formula & system & method & remark & result \\
\hline
suspended 5-cation-layer-thick membrane cut parallel to the (110) plane of polar orthorhombic HfO$_2$ (Pmn2_1) & (a, b, c) = (3.4, 5.1, 3.8) Å for indexing, 2:1 F-for-O exchange on both faces, 2 O replaced per face per 47 Å² cell & r2SCAN+rVV10 & not checked against measurements & Δd_1,2/d$_{bulk}$ (cation layers counted from the surface, average of both surfaces) 0.5 %; Δd_2,3/d$_{bulk}$ (cation layers counted from the surface, average of both surfaces) 0.3 % \\
CuAu-I Ga$_{0.5}$Al$_{0.5}$As & Sb at the Al position, chemically ordered alloy, growth conditions giving the lowest formation energy, Δμ(Sb) = 0 eV, Δμ(Al) = -1.25 eV with respect to elemental Sb and Al & r2SCAN with HSE06 band edges & not checked against measurements & charge-state +2 formation energy (E$_F$ at the VB maximum) -0.14 eV; charge-state +1 formation energy (E$_F$ at the VB maximum) 0.69 eV; charge-state 0 formation energy (E$_F$ at the VB maximum) 1.98 eV; charge-state -1 formation energy (E$_F$ at the VB maximum) 3.93 eV; charge-state -2 formation energy (E$_F$ at the VB maximum) 6.11 eV; formation energy with the Fermi level at midgap 1.61 eV \\